Q: What does r²SCAN+U+rVV10 give for KAg₂VBr₆ in P1, #1?
A: The electron density-of-states effective mass is 2.5 m0, the effective conduction band density of states (300 K) is 9.8e+19 cm^-3, the gap to the next-higher conduction band in the same spin channel is 1.29 eV, the E_CBM(opposite spin) − E_CBM is 1.38 eV, the mh is 1.5 m0 and the DOS effective mass m*_DOS (holes) is 2.6 m0.

Task: estimate the r2SCAN result for K₂TlPdF₆ in C2/m, #12.
Answer: electron effective mass m* 2.30 m0